Within r2SCAN+U+rVV10, hexagonal Sc2FeCuO5 (space group P-6m2) is found to have a mean atomic volume of 12 Å³ per atom.
rhombohedral Be6Mn2CrNb4 (space group R-3m) was studied in r2SCAN, where its maximum local moment m_max equals 3.34 μB, its μ_0M equals 0.00 T, its absolute spin polarisation at the Fermi level equals 0.00 % and its ferromagnetic stabilization energy relative to the lowest competing magnetic order equals -68 meV per magnetic atom.
Within r2SCAN, tetragonal ScMnMg3N4 (space group I-4m2) is found to have a mean atomic volume of 14 Å³ per atom.
Within evGW0 from r2SCAN, hexagonal K7P3 (space group P6_3/mmc) is found to have a smallest direct gap from eigenvalue self-consistent GW0 of 0.99 eV.
Within r2SCAN, the (101) surface of CoNiB (space group P4/mbm) is found to have a surface energy per unit area of 2.6 J m⁻².
orthorhombic CuRhTa (space group Cmcm) was studied in r2SCAN, where its volumetric mass density equals 12.94 g/cm^3, its formation energy ΔE_cp relative to the most competing phases equals 41 meV atom⁻¹, its crystal binding energy relative to isolated atoms equals 6.08 eV per atom and its DOS(E_F) equals 0.42 per eV per atom.
Within r2SCAN+rVV10, trigonal MnAg2Se3S (space group P3m1) is found to have a net spin moment of 0.0 μ_B/atom.
Within r2SCAN, BaOsO3 (space group P63/mmc) is found to have a heat of formation of -1.9 eV per atom.
Within r2SCAN+rVV10, monoclinic HfNiSe4 (space group P2) is found to have a maximum local moment m_max of 1.27 μB and a μ_0M of 0.00 T.
orthorhombic B2As (space group Fddd) was studied in r2SCAN+rVV10, where its mean atomic volume equals 13 Å³ per atom.
hexagonal MnLa2SrO6 (space group P6_3/mmc) was studied in r2SCAN+U, where its net spin moment equals 0.0 μ_B/atom.
LaYCrO6 (space group P-1) was studied in PET-MAD, harmonic, on a structure that the potential relaxed and DFT didn't, where its frequency of the softest zone-centre optic mode with a machine-learning interatomic potential (negative when imaginary) equals 66 cm-1, its MLIP highest zone-center phonon frequency without the non-analytical correction equals 967 cm-1, its MLIP-predicted frequency of the softest cell-doubling mode (negative for an unstable mode) equals 41 cm-1, its MLIP minimum phonon frequency ω_min (negative if imaginary, otherwise 0) equals 0 cm-1, its maximum phonon frequency (machine-learning potential) equals 990 cm-1 and its first moment of the normalised phonon DOS from a machine-learned potential equals 356 cm-1.
Within r2SCAN, the (10-11) surface of Fe2IrPd (space group R-3m) is found to have a surface energy per unit area of 2.1 J m⁻².
Mg3TiSe5 (space group P-3m1) was studied in r2SCAN+rVV10, where its mean atomic volume equals 21 Å³ per atom.
tetragonal AlCuPt2 (space group I4/mmm) was studied in r2SCAN, where its heat of formation equals -0.8 eV per atom.
monoclinic NiBa5O2 (space group P2_1/m) was studied in r2SCAN, where its volumetric mass density equals 3.76 g/cm^3, its formation energy ΔE_cp relative to the most competing phases equals 31 meV atom⁻¹, its crystal binding energy relative to isolated atoms equals 3.93 eV per atom and its DOS(E_F) equals 0.33 per eV per atom.
monoclinic V3InO8 (space group C2/c) was studied in r2SCAN+U, where its bulk modulus B_0 equals 94 GPa.
Within r2SCAN, orthorhombic RuBa3O5 (space group Cmmm) is found to have a volumetric mass density of 6.56 g/cm^3, a formation energy ΔE_cp relative to the most competing phases of -7 meV atom⁻¹, a crystal binding energy relative to isolated atoms of 5.36 eV per atom and a DOS(E_F) of 0.13 per eV per atom.
Within r2SCAN+rVV10, tetragonal SrCsSb (space group P4/nmm) is found to have a heat of formation of -1.0 eV per atom.
tetragonal SnCr6Ca (space group I4/mmm) was studied in r2SCAN, where its heat of formation equals 0.0 eV per atom.
Within r2SCAN, orthorhombic AgLa3O5 (space group Pnma) is found to have a mean atomic volume of 17 Å³ per atom.
Within HSE06, tetragonal ZnCdTe2 (space group I-42d) is found to have a calculated direct band gap of 1.81 eV and a calculated band-gap energy (incl. SOC) of 1.52 eV.
Within r2SCAN+U, orthorhombic Ti2Ge2O5 (space group Pnma) is found to have a mean atomic volume of 14 Å³ per atom.
monoclinic Ca5CAs2 (space group P2_1/c) was studied in r2SCAN+rVV10, where its volumetric mass density equals 3.03 g/cm^3, its formation energy ΔE_cp relative to the most competing phases equals 64 meV atom⁻¹ and its crystal binding energy relative to isolated atoms equals 3.99 eV per atom.